First-principles data

formula & space group & system & functional & remark & result \\
\hline
tetragonal KNaS & P4/nmm & neutral potassium on the sodium site, vs. pure elements, 24 atoms/cell & SevenNet-l3i5 (machine-learned potential) & - & formation energy E$_{f}$ 0.48 eV \\
monoclinic ordered Hg$_{0.5}$Zn$_{0.5}$S$_{0.5}$Te$_{0.5}$ & P2 & bismuth atom occupying a tellurium lattice site (next to 1 Hg and 3 Zn), on 1 of 6 sublattice sites & r2SCAN+D3(BJ)+SOC & doubtful: it includes the strain energy of another functional's geometry & energy of substitution 1.64 eV \\
Y2Sc4Sn3O2 & I4/mmm & (101) surface, 8.5 Å film & DFT-r2SCAN & - & average nearest-neighbor distance 2.438 Å; slab thickness between the outermost nuclei 7.791 Å; separation of the closest pair of atoms 2.175 Å \\
tetragonal Ti$_{4}$N$_{3}$ & I4/mmm & - & GFN1-xTB (tight binding) & - & elastic constant C$_{44}$ 85.76 GPa; ν$_{VRH}$ 0.349 \\
tetragonal Au$_{3}$SnSb$_{2}$ & I4/mmm & - & DFT-PBEsol & - & lowest ω$_{opt}$(Γ) (< 0 if imaginary) 15.74 cm^-1 \\
monoclinic Ba$_{2}$CN$_{2}$I$_{2}$ & C2/m & (010) facet, 7.1 Å thick film & DFT-r2SCAN & - & surface energy per unit area 0.27 J/m² \\
Nb$_{4}$AlC$_{3}$ MAX phase & - & - & DFT (LDA) & - & density of states within about 0.4 eV of the Fermi energy 0.306 states/eV per atom \\
Pb5GeSe6 & P-62m & - & DFT-HSE06 & - & hole conductivity effective mass (directional harmonic mean) 0.162 mₑ \\
Fe2Pt2PdNi2 & C2/m & (100) surface, 8.1 Å film & PBEsol+SOC & - & electron work function 4.64 eV \\
monoclinic SnPtS$_{3}$Se & Cm & - & SevenNet-0+D3(BJ) (machine-learned potential) & - & cell volume per atom 20.6 Å^3/atom \\
tetragonal Mg$_{2}$PdBi & P4/mmm & neutral palladium monovacancy, vs. pure elements, 32 atoms/cell & optB88-vdW & doubtful: it includes the strain energy of another functional's geometry & formation energy E$_{f}$ 1.40 eV \\
orthorhombic SrZrCu$_{10}$ & Pmmm & - & vdW-DF-cx & - & density of states within about 0.4 eV of the Fermi energy 0.542 states/eV per atom \\
tetragonal Nb$_{3}$MoAl$_{4}$ & I4mm & - & r2SCAN+SOC & - & density of states within about 0.4 eV of the Fermi energy 0.651 states/eV per atom; mixing energy relative to MoAl and NbAl in the P4/nmm structure 6.771 meV/atom \\
rhombohedral Sb$_{2}$ScAlO$_{6}$ & R3m & - & DFT-PBEsol & - & Debye temperature (elastic) 390.4 K \\
2H-tin(IV) sulfide & P$\bar{3}$m1 & gold atom occupying a tin lattice site, on 1 of 9 sublattice sites & r2SCAN+rVV10 & - & energy of substitution 2.37 eV \\
tetragonal ordered Cs$_{0.5}$Na$_{0.5}$MgSb & P4mm & tin atom occupying an antimony lattice site (site 2 of 2), on 1 of 8 sublattice sites & HISS & doubtful & theoretical largest energy gap near the Fermi level 0.780 eV; cell spin magnetic moment 1 μB \\
AuCoF$_{6}$ & - & neutral gold monovacancy in a sheet, periodic cell with 32 atoms & r2SCAN+rVV10 & doubtful: the moment doesn't fit the electron count, so bands are partly filled on this k-mesh & cell spin magnetic moment 11.94 μB; highest spin magnetic moment among all atomic sites 2.424 μB \\
tetragonal Mg$_{5}$In$_{2}$Ga & I4/mmm & (100) facet, 8.9 Å thick film & optB88-vdW & - & electron work function 3.60 eV \\
rhombohedral CsReF$_{6}$ & R$\bar{3}$ & bromine atom occupying a fluorine lattice site, on 1 of 18 sublattice sites & DFT-PBEsol & - & cell spin magnetic moment 6 μB; highest spin magnetic moment among all atomic sites 1.062 μB \\
trigonal Co$_{6}$CuAu$_{11}$In$_{12}$ & P31m & - & DFT-PBEsol & - & a 7.633 Å; unit cell dimension c 10.92 Å \\
tetragonal VRh$_{2}$Ga & P4/mmm & - & DFT-r2SCAN & - & cell volume per atom 13.5 Å^3/atom \\
BiInO3 & Pnma & (001) surface, 8.4 Å film & DFT (LDA) & - & theoretical E$_{g}$ (direct) 2.345 eV \\
tetragonal ordered Zr$_{0.5}$Ti$_{0.5}$Pd & P4/mmm & (110) facet, 8.7 Å thick film & HSEsol & - & theoretical energy band gap 0.00 eV \\
monoclinic Ti$_{6}$N$_{5}$ & C2/m & (110) facet, 12.8 Å thick film & r2SCAN+D3(BJ)-ATM & - & surface energy per unit area 2.95 J/m² \\